PBEsol ΔSCF on r2SCAN+rVV10 geometries predicts that a surface Hf atom (bonded to 6 O, and to O of the adsorbate; 1.9 Å below the adsorbate-free surface's top heavy atom) beside the adsorbed product of the step O-H* + AlMe2(OiPr) → O-AlMe(OiPr)* + CH4 on hydroxylated monoclinic HfO2(-111), with 2.3 terminal OH, 2.3 bridging OH and 2.3 H2O per nm² (coverage 0.76 per nm²) (remark: its lab check passed, but had no case like this; the product may have lower forms; less sure for a transition metal in a compound) has a ΔE_B(Hf 4f7/2) relative to the substrate line of 0.26 eV.